Computed values

DFT-PBEsol gives ZnNa₂SiSe₂S₂ (C2, monoclinic) a mean distance between the sodium site and the 4 closest atoms of 2.884 Å.

DFT-HSE06 predicts that Ba₄O₃ (P-43m, cubic) ((111) in-plane biaxial strain of +3.6%, no out-of-plane cell relaxation) has a ⟨dNN⟩ of 2.584 Å, a distance from barium to the closest atom in its first coordination shell of 2.576 Å and a longest Ba–neighbour distance in the first coordination sphere of 2.633 Å.

DFT-r2SCAN predicts that Cd₂SrC₃N₆ (C2/m, monoclinic) has a longitudinal sound velocity vl (polycrystalline) of 5.171 km/s, a speed of sound (shear waves, polycrystal) of 2.201 km/s and a θD from elastic constants of 304.4 K.

DFT-HSE06 gives Cu₂TaAg (P-6m2, hexagonal) a cell volume per atom of 15 Å³ per atom.

HSE03 gives RbICl₂ (R-3m, rhombohedral) a cell volume per atom of 35 Å³ per atom.

rVV10 gives Hf3Te2SH3Br3 (Cm) a bulk modulus B of 39 GPa.

DFT-r2SCAN predicts that Ba2TcH7 (Cm) (remark: without LO-TO splitting) has an ω_max(Γ) of 1953 1/cm.

DFT-r2SCAN gives Cu₂AuPtPd (Cm, monoclinic) (at p = 2.5 GPa) a longest Pt–neighbour distance in the first coordination sphere of 2.781 Å and a volumetric strain of -1.314 %.

DFT-PBEsol gives MgCaNa₂As₂ (P-4m2, tetragonal) a cell volume per atom of 26 Å³ per atom.

DFT-PBEsol gives HfTa₂C₂Si (I4mm, tetragonal) a near-Fermi-level density of states (DOS, window half-width ≈ 0.2 eV) of 0.390 states/eV per atom, a Hill-averaged shear modulus GH of 95.37 GPa, a VRH Young's modulus of 246.0 GPa, an elastic tensor component C11 of 379.4 GPa, an elastic tensor component C12 of 143.2 GPa and an elastic tensor component C13 of 117.1 GPa.

DFT-HSE06 gives Al₂InBP₄ (R3m, rhombohedral) a calculated direct gap Eg,dir of 0.972 eV.

r²SCAN+rVV10 predicts that RuCo₂Ta (P4/mmm, tetragonal) (remark: doubtful: it includes the strain energy of another functional's geometry) has a ΔE_mix vs. Pm-3m TaCo₃ and Pm-3m TaRu₃ of 14.67 meV/atom.

DFT-PBEsol gives SnInAgTe₃Se (P1, triclinic) a cell volume per atom of 32 Å³ per atom.

SevenNet-0 (machine-learned potential) gives Zr₂N (P4₂/mnm, tetragonal) a cell volume per atom of 16 Å³ per atom.

PBEsol+DMFT gives CoTi₄P (I422, tetragonal) a largest long-lived d-shell local moment in the paramagnetic state of 0.185 μB, a maximum equal-time d-shell moment of 1.650 μB and a quasiparticle mass enhancement of 1.226.

DFT-r2SCAN gives GaAl₂Ag₃Au₃Y₃ (Imm2, orthorhombic) (+3.6% strain along [001], no Poisson relaxation) a near-Fermi-level density of states (DOS, window half-width ≈ 0.4 eV) of 0.362 states/eV per atom, a ΔE vs. the undeformed cell of 8.914 meV/atom and a uniaxial stress (+ tensile, − compressive) of 3.801 GPa.